{"compound": "rocksalt PbSe (001)", "space_group": "#225", "system": "12.2 Å thin film", "method": "SCAN", "remark": "doubtful: it includes the strain energy of another functional's geometry", "specific surface energy [J m⁻²]": 0.22}
{"compound": "Ti3NbCN3", "space_group": "R3m", "method": "PBE", "cell length a [Å]": 3.048, "c-axis length [Å]": 29.97}